1. fluorinated α-Al2O3(0001), with 10.2 F per nm², ligand transfer F* + AlH(CH3)2 → H* + AlF(CH3)2, which hands H to a top Al atom (originally bonded to 2 O and 2 F), 1.37 nm² cell: r²SCAN+rVV10 (remark: the saddle may be that of another motion; the starting site has a lower form) H-Al distance at the transition state (a bond that the reaction forms) 1.59 Å, Al-F distance at the transition state (a bond that the reaction forms) 1.76 Å, Al-H distance at the transition state (a bond that the reaction breaks) 2.72 Å, F-Al distance at the transition state (a bond that the reaction breaks) 1.85 Å, lower bound on the transition state's imaginary frequency 59 cm-1